Q: What does HSE06 hybrid DFT give for monoclinic Tl₂C₂O₅ (space group C2)?
A: The calculated band gap is 4.45 eV.

Q: What does r2SCAN+rVV10 give for RbTlBr3 (space group P21/c)?
A: The calculated band gap is 1.80 eV.

Task: estimate the HSE06 hybrid DFT result for orthorhombic RbAuSe (space group Cmcm).
Answer: calculated band gap 2.64 eV

Task: estimate the DFT (PBE) result for Y3URu4 (space group I-43m).
Answer: calculated band gap 0.00 eV

Q: What does r2SCAN meta-GGA give for ScUO4 (space group C2/c)?
A: The calculated band gap is 0.62 eV.

Task: estimate the DD-r2SCANH with spin-orbit coupling result for rhombohedral caesium hexafluoroarsenate (space group R3̄m).
Answer: calculated band gap 12.63 eV

Task: estimate the HSE06 hybrid DFT result for Li2Y2CdTe5 (space group P3m1).
Answer: calculated band gap 1.59 eV

Q: What does HSE06 hybrid DFT give for cubic Rb₂NaTmCl₆ (space group Fm3̄m) (remark: 4f levels left out)?
A: The calculated band gap is 6.57 eV.